Computed values

When Zr3Ti2MoN (Fd-3m) is calculated with r2SCAN, the bulk modulus B_0 is 152 GPa.
When monoclinic RuFeCs4O6 (C2, monoclinic) is calculated with r2SCAN+U, the bulk modulus B_0 is 46 GPa.
When Pb3Ge10Te10S3 (R3) is calculated with r2SCAN+rVV10, the bulk modulus B_0 is 33 GPa.
When orthorhombic SnRbF3 (Pnma, orthorhombic) is calculated with r2SCAN, the bulk modulus B_0 is 17 GPa.
We ran r2SCAN on rhombohedral Al4Be6NaSbO15 (R3m, rhombohedral) and found that its bulk modulus B_0 is 185 GPa.
We ran r2SCAN+U on hexagonal Ti2ZrO3 (P-62m, hexagonal) and found that its bulk modulus B_0 is 183 GPa.
When orthorhombic HfCuRbS3 (Cmcm, orthorhombic) is calculated with r2SCAN+rVV10, the bulk modulus B_0 is 48 GPa.
We ran r2SCAN+rVV10 on monoclinic GaKTe2 (C2/c, monoclinic) and found that its bulk modulus B_0 is 23 GPa.
We ran r2SCAN on ReAlSi (P4/nmm) and found that its bulk modulus B_0 is 223 GPa.
When La3Ag3Sc4Ge6O24 (I4122) is calculated with r2SCAN, the bulk modulus B_0 is 128 GPa.
When triclinic Ba2Te7O16 (P1, triclinic) is calculated with r2SCAN, the bulk modulus B_0 is 20 GPa.
When orthorhombic TlCs2As3P4 (Cmc21, orthorhombic) is calculated with r2SCAN+rVV10, the bulk modulus B_0 is 15 GPa.
We ran r2SCAN on tetragonal BeSc2C2 (I4/mmm, tetragonal) and found that its bulk modulus B_0 is 133 GPa.
We ran r2SCAN on AlCr2Nb3O12 (P2/c) and found that its bulk modulus B_0 is 218 GPa.
When orthorhombic TiO2 (Pmmn, orthorhombic) is calculated with r2SCAN, the bulk modulus B_0 is 70 GPa. In experiments on TiO2 (rutile, P42/mnm), the bulk modulus is 222 GPa (K' fixed at 4, high-pressure X-ray diffraction).
We ran r2SCAN+U on K2Hg3NiO6 (R-3) and found that its bulk modulus B_0 is 58 GPa.